Computed values

Within rev-vdW-DF2, single Zn adatom, θ-TaN(0001) with full NH coverage in place of the next N (remark: an idealized termination) is found to have a nearest-neighbor H distance at the lowest-energy site of 2.78 angstrom, a height above the topmost atom of the clean surface at the most stable adsorption site of 2.20 angstrom, a QTAIM (Bader) charge at the minimum-energy site of 0.02 e and an adatom local spin magnetic moment, magnitude, by Hirshfeld analysis at the energetically most favorable site of 0.00 μ_B.
a single Al adatom on diamond(111), with one H on each top C atom was studied in r2SCAN+rVV10, where its nearest-neighbor H distance at the lowest-energy site equals 2.44 angstrom, its height above the topmost atom of the clean surface at the most stable adsorption site equals 2.36 angstrom, its QTAIM (Bader) charge at the minimum-energy site equals 0.03 e and its adatom local spin magnetic moment, magnitude, by Hirshfeld analysis at the energetically most favorable site equals 0.85 μ_B.